{"compound": "interstitial hydrogen near the interface between amorphous ZrO2 and the underlying amorphous Al2O3", "system": "within amorphous ZrO2, 2.8 Å off interface 1, attached to 1 O in charge state q = +1, to 2 Zr in charge state q = -1, electron chemical potential at the VBM of a-ZrO2, H2 molecules as reference", "method": "r²SCAN", "remark": "one site in one model; its depth differs with its charge; not checked against measurements", "ΔE_f, charge state +1 [eV]": -2.65}
{"compound": "CH2CHCC adsorbed on Mo(321)", "method": "RPBE//rev-vdW-DF2", "remark": "the same calculation in rev-vdW-DF2 missed its lab check", "formation energy relative to CH4(g) and H2(g) [eV]": 3.98}
{"compound": "Ru(C2H5)Cl3 adsorbed on Ru(0001)", "method": "optB88-vdW//rev-vdW-DF2", "remark": "the same calculation in rev-vdW-DF2 missed its lab check", "E_f (vs. Ru(s), CH4(g), HCl(g), H2(g)) [eV]": -2.18}
{"compound": "interstitial N2 in a-InGaZnO4", "system": "next to a void, where at charge 0 it settles as molecular N2, both N atoms lacking metal bonds, Fermi level at the bottom of the conduction band, N2 gas as the reference state", "method": "DD-PBE0", "remark": "a learned potential made the glass; not checked against measurements; without dispersion; one site in one model", "ΔE_f (charge 0) [eV]": 0.67}
{"compound": "W(N(CH3)2)(ads) on W(110)", "method": "optB88-vdW//rev-vdW-DF2", "remark": "the same calculation in rev-vdW-DF2 missed its lab check", "E_f (vs. W(s), CH4(g), NH3(g), H2(g)) [eV]": 1.78}
{"compound": "SiBr3(ads) on Si-terminated TiSi2(111), C54 phase", "method": "optB88-vdW//rev-vdW-DF2", "remark": "the same calculation in rev-vdW-DF2 missed its lab check", "formation energy taking HBr(g), SiH4(g) and H2(g) as reference states [eV]": -3.46}
{"compound": "CH3CHC(O)CCHCHC on Ir(111)", "method": "RPBE//rev-vdW-DF2", "remark": "the same calculation in rev-vdW-DF2 missed its lab check", "formation energy taking CH4(g), H2O(g) and H2(g) as reference states [eV]": 9.48}
{"compound": "Zn(acac) adsorbed on Rh(111)", "system": "acac: acetylacetonate", "method": "rev-vdW-DF2", "remark": "this method missed its lab check", "E_f (vs. Zn(s), CH4(g), H2O(g), H2(g)) [eV]": 3.50}
{"compound": "O vacancy near the SiO2/polar-GaN interfaces", "system": "5.8 Å into amorphous SiO2 from interface 1 (Ga face, (0001), of GaN), site bonded to 2 Si, E_F at the GaN VBM, relative to O2 molecules", "method": "HSE", "remark": "one site in one model; not converged with the cell's size; not checked against measurements", "ΔE_f, charge state +2 [eV]": 1.25}
{"compound": "SiClN(C(CH3)(NCH(CH3)2))(CH(CH3)2) adsorbate on the Co/Si-terminated CoSi(100) slab", "method": "rev-vdW-DF2", "remark": "this method missed its lab check", "formation energy relative to CH4(g), NH3(g), SiH4(g), HCl(g) and H2(g) [eV]": 3.49}
{"compound": "oxygen interstitial (O_i) in amorphous In-Ga oxide with In:Ga = 1:5", "system": "at a site where it rests at charge 0 as a peroxide ion, with O bonded to Ga at 1.85 Å, Ga at 2.34 Å, and O bonded to Ga at 1.96 Å, In at 2.18 Å, Fermi level at the conduction band minimum, against ½O2", "method": "HSE", "remark": "a learned potential made the glass; not checked against measurements, and a related check on crystals missed; a single hole may be bound too weakly; one site in one model; includes a lasting rearrangement of the glass", "ΔE_f (charge -1) [eV]": -0.08}